Formula  Space group  System  Method  Remark  Defect formation energy [eV]
Sc2GeSe4  R3m, no. 160  neutral V_Se (site 1 of 4), pure-element reservoirs, 28-atom supercell  optB88-vdW  doubtful: it includes the strain energy of another functional's geometry  2.3
CdI3  C2, no. 5  neutral Ar_i, supercell size: 32 atoms, chemical potential limit: Cd-rich  r2SCAN+rVV10  doubtful: it includes the strain energy of another functional's geometry  0.3
Mg6VFeO8  P4/mmm  neutral V-on-Mg antisite (site 1 of 3), 32-atom cell, from the pure elements  r2SCAN  doubtful: the reference from which the result counts may be unsound  1.4
iridium  C2/m, no. 12  neutral V_Ir (site 1 of 2), pure-element reservoirs, 27-atom supercell  HSE06  doubtful: it includes the strain energy of another functional's geometry  2.0
Ta2Ti8C5  P-1, no. 2  neutral V_Ti (site 2 of 4), pure-element reservoirs, 30-atom supercell  vdW-DF2  doubtful: it includes the strain energy of another functional's geometry  3.4
CuRh2Hf  P4/mmm, no. 123  neutral Hf_Cu, pure-element reservoirs, 32-atom supercell  LDA  doubtful: it includes the strain energy of another functional's geometry  -1.8
Cu2Zr2GeSiP2  P-4m2, no. 115  neutral P_Cu (site 2 of 2), pure-element reservoirs, 32-atom supercell  PET-OMAD-S (machine-learned potential)  -  2.3
SnAl2Sr3Ge  Imm2, no. 44  neutral Ge_Al (next to 1 Al and 2 Ge), pure-element reservoirs, 35-atom supercell  HSE06  doubtful: it includes the strain energy of another functional's geometry  -0.1
B3N2P  C222, no. 21  neutral P_B (next to 3 N and 1 P), pure-element reservoirs, 24-atom supercell  PBEsol  -  3.6
Mg2Ga3AlO8  C2/m  neutral O vacancy (next to 2 Ga and 2 Mg), 28-atom cell, from the pure elements  HSE06  doubtful: it includes the strain energy of another functional's geometry  5.3
AlGa4In3Sb8  Cm, no. 8  neutral Al_Sb (site 7 of 8), pure-element reservoirs, 48-atom supercell  r2SCAN  -  1.9
TcCl3  C2/m  neutral Cl vacancy (site 2 of 2), 32-atom cell, Cl-rich  rev-vdW-DF2  doubtful: it includes the strain energy of another functional's geometry  2.9